r²SCAN+rVV10 on rescaled r²SCAN geometries run on Ta4N5 (space group I4/m), B trapped at a vacancy of Ta, B next to 3 N (remark: not checked against measurements) finished: ZPE-uncorrected E_bind(B_i–vacancy) with attraction taken as positive = 2.14 eV, energy released when the vacancy captures an interstitial B atom (positive if exothermic, with r²SCAN zero-point correction) = 2.15 eV
PBEsol on rescaled r²SCAN geometries run on AlCTa2 (space group P63/mmc), boron trapped by the aluminum vacancy, B adjacent to 4 Al and 6 Ta (remark: not checked against measurements; the lowest interstitial has a host atom off its site, which may take a high barrier to reach; in the undisturbed crystal it would dissolve less, bind to vacancies more strongly and perhaps move faster) finished: ZPE-uncorrected E_bind(B_i–vacancy) with attraction taken as positive = 1.63 eV, energy released when the vacancy captures an interstitial B atom (positive if exothermic, with r²SCAN zero-point correction) = 1.72 eV
RPBE on rescaled r²SCAN geometries run on CoSi (space group P213), boron trapped by the silicon vacancy, B adjacent to 7 Co and 6 Si (remark: not checked against measurements) finished: ZPE-uncorrected E_bind(B_i–vacancy) with attraction taken as positive = 3.57 eV, energy released when the vacancy captures an interstitial B atom (positive if exothermic, with r²SCAN zero-point correction) = 3.64 eV
r²SCAN run on NTi2 (space group P42/mnm), boron trapped by the nitrogen vacancy, nearest neighbors of B: 6 Ti (remark: not checked against measurements) finished: ZPE-uncorrected E_bind(B_i–vacancy) with attraction taken as positive = 1.94 eV, interstitial B–vacancy binding energy including zero-point energy (positive = attractive) = 1.94 eV
r²SCAN+rVV10 on rescaled r²SCAN geometries run on CoSi2 (space group Fm-3m), B trapped at a vacancy of Si, B next to 4 Co and 3 Si (remark: not checked against measurements; the lowest interstitial has a host atom off its site, which may take a high barrier to reach; in the undisturbed crystal it would dissolve less, bind to vacancies much more strongly and perhaps move faster) finished: ZPE-uncorrected E_bind(B_i–vacancy) with attraction taken as positive = 1.31 eV, energy released when the vacancy captures an interstitial B atom (positive if exothermic, with r²SCAN zero-point correction) = 1.30 eV
r²SCAN run on WC (space group P-6m2), B trapped at a vacancy of W, B next to 2 C (remark: not checked against measurements) finished: ZPE-uncorrected E_bind(B_i–vacancy) with attraction taken as positive = 1.85 eV, interstitial B–vacancy binding energy including zero-point energy (positive = attractive) = 1.87 eV
RPBE on rescaled r²SCAN geometries run on V2AlC (space group P63/mmc), B trapped at a vacancy of Al, B next to 6 V and 6 Al (remark: not checked against measurements) finished: ZPE-uncorrected E_bind(B_i–vacancy) with attraction taken as positive = 2.35 eV, energy released when the vacancy captures an interstitial B atom (positive if exothermic, with r²SCAN zero-point correction) = 2.41 eV
PBEsol on rescaled r²SCAN geometries run on Au (space group Fm-3m), bound vacancy–boron pair, nearest neighbors of B: 5 Au (remark: not checked against measurements) finished: ZPE-uncorrected E_bind(B_i–vacancy) with attraction taken as positive = 0.13 eV, energy released when the vacancy captures an interstitial B atom (positive if exothermic, with r²SCAN zero-point correction) = 0.12 eV